{"compound": "amorphous Al2O3 surface with an OH density of 7.2 nm⁻²", "system": "bis(tert-butylimido)bis(dimethylamido)molybdenum adsorbed on a full inhibitor layer of butylphosphonic acid (bound by BuPO3H2 + OH* → PC4H10O3* + H2O; 5.4 per nm²), 1.11 nm² periodic slab model", "method": "transition-state theory on optB88-vdW//r²SCAN+rVV10", "remark": "not checked against measurements; crowded by its periodic images; one patch of a glass that a learned potential made; the reference layer relaxed to a lower form; the slab has a lower form; with estimated vibrations", "log10 of the rate constant of molecular desorption in s⁻¹ (150 °C)": 7.5, "log10 of the rate constant of molecular desorption in s⁻¹ (250 °C)": 9.8, "log10 of the rate constant of molecular desorption in s⁻¹ (350 °C)": 11.4}
{"compound": "a-InGaZnO4 (cooling rate 270 K/ps)", "system": "Ga atom (neighbours O at 1.83, 1.86, 1.89 and 1.91 Å; nearest metal Ga at 2.84 Å), pristine structure from quench run 7", "method": "r²SCAN ΔSCF", "remark": "not checked against measurements; a learned potential made the glass", "core-level Ga 2p binding-energy shift (relative to its element's mean in the defect-free film) [eV]": 0.59}